| formula | symmetry | functional | result |
|---|---|---|---|
| AlSc | Pbam | DFT-r2SCAN | volume 19.4 Å³/atom |
| YSc2GeC | P4/mmm | DFT-r2SCAN | reflectance (450 nm) 41 %; reflectance (550 nm) 43 %; reflectance (633 nm) 44 %; reflectance (650 nm) 44 % |
| NaK2OI | P4/mmm | r2SCAN+rVV10 | field gradient Vzz (I) -6.21 ×10²¹ V/m²; field gradient's asymmetry (I) 0.00; quadrupole coupling size (I) 103 MHz; highest NQR line (I) 31.0 MHz |
| Sn5InAu4 | Immm | DFT-r2SCAN | interband ε2 (0.5 eV) 95; interband ε2 (0.75 eV) 82; interband ε2 (1 eV) 68; interband ε2 (1.25 eV) 51; interband ε2 (1.5 eV) 34; interband ε2 (2 eV) 18 |
| LiTl2AsI6 | R3 | r2SCAN+rVV10 | field gradient Vzz (Li) 0.012 ×10²¹ V/m²; field gradient's asymmetry (Li) 0.00; quadrupole coupling size (Li) 0.012 MHz; highest NQR line (Li) 0.006 MHz; field gradient Vzz (As) -0.47 ×10²¹ V/m²; field gradient's asymmetry (As) 0.00 |
| Sc2ZrRu2 | Cmmm | DFT-r2SCAN | absorption of a small sphere in water (400 to 700 nm) 13 μm²/μm³; absorption of a small sphere in water (700 to 1350 nm) 4.5 μm²/μm³ |
| MgRbBrCl2 | P4/mmm | r2SCAN+rVV10 | mean Bader charge (Rb) 0.87 e; mean Bader charge (Mg) 1.74 e; mean Bader charge (Br) -0.85 e; mean Bader charge (Cl) -0.88 e |
| C12H16Br2 | P2_1/c | r2SCAN+rVV10 shifted to the HSE06 gap | onset of direct absorption at 1 per μm 3.95 eV; calculated onset above band gap 0.35 eV; onset of direct absorption at 10 per μm 4.18 eV; direct absorption at 589 nm 0.00 per μm; efficiency of an ideal solar cell 0.5 μm thick by direct absorption 0.0 % |
| Ta4YC4 | I4/m | DFT-r2SCAN | field gradient Vzz (Y) 13.6 ×10²¹ V/m²; field gradient's asymmetry (Y) 0.00; field gradient Vzz (Ta) 18.0 ×10²¹ V/m²; field gradient's asymmetry (Ta) 0.63; quadrupole coupling size (Ta) 1383 MHz; highest NQR line (Ta) 284 MHz |
| In3CoMg2 | P6_3/mmc | DFT-r2SCAN | field gradient Vzz (Mg) -0.37 ×10²¹ V/m²; field gradient's asymmetry (Mg) 0.56; quadrupole coupling size (Mg) 1.80 MHz; highest NQR line (Mg) 0.511 MHz; field gradient Vzz (Co) -5.13 ×10²¹ V/m²; field gradient's asymmetry (Co) 0.22 |
| Cu4O10Se3 | P-1 | DFT-r2SCAN | elastic constant (C24) 3.6 GPa; elastic constant (C25) 4.3 GPa; elastic constant (C26) -14.9 GPa; elastic constant (C34) 8.2 GPa; elastic constant (C35) 9.3 GPa; elastic constant (C36) -3.4 GPa |
| Ga3Pd2Ba3 | Cmcm | DFT-r2SCAN | resistivity times mean free path along worst axis 44.9 ×10⁻¹⁶ Ω m² |